Calculated properties

Ba1 Br2 F1 (C2/m); r²SCAN+rVV10; change of the mean refractive index with pressure 31.04 10⁻³ per GPa; largest stress-optic coefficient 67.34 per TPa; largest acousto-optic figure of merit for longitudinal sound 143.7 10⁻¹⁵ s³/kg; largest Brillouin figure n⁷p²/ρv 2299 10⁻⁹ m² s/kg
KZnP (P63/mmc); r²SCAN+rVV10; change of the mean refractive index with pressure -2.79 10⁻³ per GPa; largest stress-optic coefficient 18.04 per TPa; largest acousto-optic figure of merit for longitudinal sound 17.66 10⁻¹⁵ s³/kg; largest Brillouin figure n⁷p²/ρv 166 10⁻⁹ m² s/kg
N3 Sr2 Ta1 (Cmc21); r²SCAN+rVV10; change of the mean refractive index with pressure 4.62 10⁻³ per GPa; largest stress-optic coefficient 4.83 per TPa; largest acousto-optic figure of merit for longitudinal sound 8.55 10⁻¹⁵ s³/kg; largest Brillouin figure n⁷p²/ρv 257 10⁻⁹ m² s/kg
rock-salt rubidium bromide (Fm-3m); r²SCAN+rVV10; change of the mean refractive index with pressure 24.47 10⁻³ per GPa; largest stress-optic coefficient 19.3 per TPa; largest acousto-optic figure of merit for longitudinal sound 15.61 10⁻¹⁵ s³/kg; largest Brillouin figure n⁷p²/ρv 162.7 10⁻⁹ m² s/kg
zirconium(IV) oxide (P21/m); r²SCAN+rVV10; change of the mean refractive index with pressure 1.59 10⁻³ per GPa; largest stress-optic coefficient 14.5 per TPa; largest acousto-optic figure of merit for longitudinal sound 1.04 10⁻¹⁵ s³/kg; largest Brillouin figure n⁷p²/ρv 75.4 10⁻⁹ m² s/kg
Ag1 Ba1 F1 Te1 (P4/nmm); r²SCAN+rVV10; change of the mean refractive index with pressure 11.19 10⁻³ per GPa; largest stress-optic coefficient 33.56 per TPa; largest acousto-optic figure of merit for longitudinal sound 13.31 10⁻¹⁵ s³/kg; largest Brillouin figure n⁷p²/ρv 722 10⁻⁹ m² s/kg
Cl1 H1 Zn1 (P212121); r²SCAN+rVV10; change of the mean refractive index with pressure 40.13 10⁻³ per GPa; largest stress-optic coefficient 33.5 per TPa; largest acousto-optic figure of merit for longitudinal sound 39.79 10⁻¹⁵ s³/kg; largest Brillouin figure n⁷p²/ρv 577.3 10⁻⁹ m² s/kg
barium aluminum sulfide (I422); r²SCAN+rVV10; change of the mean refractive index with pressure 19.73 10⁻³ per GPa; largest stress-optic coefficient 14.3 per TPa; largest acousto-optic figure of merit for longitudinal sound 16.3 10⁻¹⁵ s³/kg